When the reaction N-H* + SiMe3(NMe2) → N-SiMe3* + HNMe2 (first ligand exchange) on θ-TaN(0001) capped by a complete NH layer in place of the next N plane (A = 0.89 nm² per surface cell) is calculated with RPBE//r2SCAN+rVV10 (remark: not checked against measurements; its electronic state is in doubt), the precursor-state adsorption energy before reaction (negative = bound) is 0.45 eV, the energy of reaction between isolated reactants and isolated products is 0.63 eV, the pre-desorption reaction energy, from separated reactants to adsorbed products is 0.93 eV and the product desorption energy is -0.29 eV.